We ran evGW0@r²SCAN on CdMg2S2Se (R3m) (at 2 GPa) and found that its computed smallest direct gap is 3.221 eV.

We ran HSE06 on YZn3Al2 (P6/mmm) (remark: without LO-TO splitting) and found that its top optical phonon is 336 cm⁻¹.

When TiRh3 (Pm-3m) (-1.5% uniaxial strain along [111]) is calculated with PET-MAD-S 1.6 (machine-learned potential), the lowest optical phonon at the zone centre (negative if imaginary) is 167.9 cm⁻¹.

When FePt2Ni (P4/mmm) is calculated with HSE03, the volume is 14 Å³ per atom.

We ran HSE03+SOC on ZrTiAg2Cu2In2 (P-4m2) and found that its density of states within about 0.2 eV of the Fermi level is 0.399 states/eV per atom.

When Ti2Zr4B3C (C2) is calculated with r2SCAN, the mean distance from the Ti site to its 4 nearest neighbours is 2.239 Å.

We ran PET-OMAD-S+D3(BJ) (machine-learned potential) on TiAuIn (F-43m) and found that its longitudinal speed of sound in a polycrystal is 4.407 km/s, its transverse speed of sound in a polycrystal is 2.273 km/s and its elastic Debye temperature is 280.6 K.

We ran HSE06 on Ba2HfZrO6 (P4/mmm) and found that its computed band gap is 4.9 eV.

We ran r2SCAN on Na2ZnSiS2Se2 (Fmm2) (-1.2% biaxial strain in the (010) plane) and found that its lattice constant a is 7.448 Å, its lattice constant b is 7.810 Å, its lattice constant c is 13.09 Å, its density is 3.154 g/cm³, its mean distance to the nearest neighbour is 2.340 Å and its shortest distance from Si to its first shell of neighbours is 2.141 Å.

When Li2CaGeSe2S2 (Fmm2) is calculated with EV93, the mean electronic relative permittivity is 5.229 and the long-wavelength refractive index (mean over directions) is 2.287.

When HfTaNb2Ge2 (I4mm) is calculated with PET-MAD-S 1.6 (machine-learned potential), the volume is 18 Å³ per atom.

We ran HSE06 on EuY2O4I (P4/mmm) and found that its largest spin moment on one atom is 6.001 μB.

We ran PET-OMAD-S (machine-learned potential) on CdZnPb2As4 (I-4) (remark: without LO-TO splitting) and found that its top optical phonon is 223 cm⁻¹.

We ran HSEsol on Sr2InSi (Amm2) and found that its bulk modulus is 39 GPa.

When TaVWRu (P4mm) is calculated with HSE06, the volume is 15 Å³ per atom.

We ran r2SCAN on 15R-ZnS (R3m) (+0.8% biaxial strain in the (0001) plane) and found that its strain normal to the (0001) plane is -0.471 %.

We ran HSE06 on CdAgRhH6 (F-43m) and found that its computed band gap is 3.0 eV.

We ran HSE06 on CuPt-ordered GaAlAs2 (at 1 GPa) and found that its computed band gap is 1.8 eV.

We ran PBEsol on Li3PS4 (I-42m) and found that its static permittivity is 7.

We ran r2SCAN on FrAg3S2 (P-3m1) and found that its lattice constant a is 5.931 Å, its lattice constant c is 6.389 Å, its density is 5.212 g/cm³ and its mean distance to the nearest neighbour is 2.613 Å.

We ran RPA@r²SCAN on V2Ru (P-3m1) and found that its energy of formation is -0.3 eV per atom.

When Na2HgSiSe4 (I-42m) is calculated with HISS, the volume is 24 Å³ per atom.

Experimentally, PtSe2 (1T, P-3m1) has a band gap of 0.62 eV (film, bilayer, scanning tunneling spectroscopy). When PtSe2 (Fd-3m) is calculated with AM05, the computed band gap is 0.7 eV.

We ran HSE06 on MgIn2GeN4 (I-42m) (-1.5% biaxial strain in the (100) plane, other dimensions held) and found that its computed band gap is 2.1 eV.

We ran PBEsol on Sc2GeSe (R-3m) (+2.25% shear strain between [0001] and [1-100]) and found that its density of states within about 0.2 eV of the Fermi level is 0.246 states/eV per atom, its mean Fermi velocity is 5.109 10⁵ m/s, its energy relative to the unstrained cell is 2.207 meV/atom and its shear stress is 1.573 GPa.

We ran r²SCAN+SOC on Sr2NbO4 (I4/mmm) (+2% uniaxial strain along [110], other dimensions held) and found that its computed band gap is 0.0 eV.

When K6Hg3O (C2/m) (at 1 GPa) is calculated with PBEsol, the volume is 33 Å³ per atom.

When InVO2 (R-3m) (+4.5% shear strain between [0001] and [1-100]) is calculated with r2SCAN, the mean distance to the nearest neighbour is 2.087 Å, the shortest distance from O to its first shell of neighbours is 2.011 Å and the longest distance from O to its first shell of neighbours is 2.020 Å.

When RbLuIn2I6 (R3) is calculated with MACE-MPA-0 (machine-learned potential), the shear modulus (Hill average) is 2.16 GPa, the Young's modulus (Hill average) is 5.95 GPa, the elastic constant C11 is 13.36 GPa, the elastic constant C12 is 10.25 GPa, the elastic constant C13 is 5.65 GPa and the elastic constant C33 is 7.74 GPa.

When Mg4ZnO5 (R-3m) is calculated with PBEsol, the bulk modulus is 166 GPa.

We ran HSE06 on EuBi2O4I (P4/mmm) (remark: doubtful) and found that its computed band gap is 2.1 eV.

When SnGe3C2 (P3m1) (at 2.5 GPa) is calculated with r2SCAN, the change in volume is -2.286 %.